## W3S4Se2, sheet, +3% uniaxial strain along a shortest lattice vector
DFT (PBEsol) results
remark: doubtful
electron affinity: 3.6 eV